bare Mo(110) versus dried amorphous SiO2, with strained, exposed Si and 1.4 free OH per nm², initial uptake of MoO2Cl2 after the inhibitor (dimethylamino)trimethylsilane (100 Pa; a full layer wherever it stays), precursor pressure of 10 Pa by transition-state theory on rev-vdW-DF2//r2SCAN+rVV10 (no better than guessing on published processes) (remark: this method missed its lab check on sticking probabilities; first steps on ideal surfaces, not a film's selectivity; one patch of a glass that a learned potential made; the limits are for a further step that takes 1 s or no time; the slab has a lower form; this approach missed its lab check on selectivity; uptake on Mo(110) may be too high) -> lower limit of log10 of the uptake rate on Mo(110) over that on dried SiO2 (400 °C) 6.0, lower limit of log10 of the uptake rate on Mo(110) over that on dried SiO2 (550 °C) 5.6, upper limit of log10 of the uptake rate on Mo(110) over that on dried SiO2 (400 °C) 8.2, upper limit of log10 of the uptake rate on Mo(110) over that on dried SiO2 (550 °C) 9.8